Computed values

transition-state theory on ωB97M-V//r2SCAN+rVV10 run on amorphous Al₂O₃ surface bearing 7.2 OH groups per nm², reaction [C5H7O2]* + HfCl4 → Cl* + [C5H7O2]HfCl3* at a full inhibitor layer of acetylacetone (enol) (bound by Hacac + OH* → C5H7O2* + H2O; 3.6 per nm²), 1.11 nm² supercell, gas pressure 10 Pa (remark: not checked against measurements; an unconfirmed saddle; one patch of a glass that a learned potential made; the slab has a lower form; with estimated vibrations) finished: Arrhenius parameter Ea for the rate constant from the adsorbed state at 250 °C = 1.32 eV, log10 k_fwd (k_fwd in s⁻¹, adsorbed reactant) at 250 °C = 0.4, log10 of the reactive sticking coefficient at 250 °C = -0.8
ωB97M-V/SMD//B3LYP-D4 with no outer waters run on aqueous half-reaction [RuO(H2O)5]²⁺ + H⁺ + e⁻ ⇌ [Ru(OH)(H2O)5]²⁺ (remark: this method missed its lab check; the method's mean absolute error on like measurements is 0.49 V) finished: standard electrode potential relative to the standard hydrogen electrode (SHE) = 1.27 V
GGA-PBEsol run on tetragonal rutile SnO₂, interstitial Mn (Mnᵢ), most stable configuration on the diffusion path (remark: not checked against measurements) finished: relaxation volume in charge state +3 with the Fermi level at the valence band maximum = 10.2 Å3, defect relaxation volume in charge state +3 at EF = E_CBM = 36.0 Å3
scalar-relativistic r2SCAN run on isolated neutral B–Rb atom pair, screened-to-unscreened ratio of the internuclear potential, for the lowest state found (remark: not checked against measurements) finished: screening function at an interatomic distance of 0.9 Å = 0.0236, screening function at an interatomic distance of 1 Å = 0.0169, screening function at an interatomic distance of 1.1 Å = 0.0121, screening function at an interatomic distance of 1.2 Å = 0.00866, screening function at an interatomic distance of 1.3 Å = 0.00625, screening function at an interatomic distance of 1.4 Å = 0.00456
RPBE//rev-vdW-DF2 run on CHNH2 adsorbed on Sc/Si-terminated ScSi(010) (axes c < a < b) (remark: the same calculation in rev-vdW-DF2 missed its lab check) finished: reaction energy to form it from the gases CH₄, NH₃ and H₂ = 2.14 eV
LAK + Landauer transport run on Σ3 (110)/(114)[1-10] asymmetric tilt grain boundary in L12 Al3Sc (remark: the same calculation in r2SCAN missed its lab check on pure metals' clean boundaries; a lower structure may exist) finished: specific resistance (resistance × area) = 1.53 fΩ m², average electron reflection coefficient, incident from the (110) grain = 46.4 %, average electron reflection coefficient, incident from the (114) grain = 46.9 %, ballistic Landauer conductance per unit area = 0.3058 ×10¹⁵ S/m²
HSE06 on r2SCAN geometries run on In-Ga-Zn oxide (amorphous, 2:1:1 metal atomic ratio), O atom (bonded to 3 In and 1 Zn; 3.18 Å from the defect) at an O vacancy (charge +2; the missing O was bonded to 3 In and 1 Zn; nearest metals In at 2.2 Å, In at 2.6 Å, Zn at 2.7 Å, In at 2.7 Å and In at 3.3 Å) (remark: such values missed their lab check; a learned potential made the glass; includes a lasting rearrangement of the glass) finished: ¹⁷O quadrupolar coupling constant C_Q = 2.86 MHz
ωB97X-D3(BJ) run on gaseous GaMe3(AsH3)⁻, doublet, anion of: (arsine)trimethylgallium (remark: the ion is at best metastable) finished: zero-point vibrational energy (ZPVE) = 3.405 eV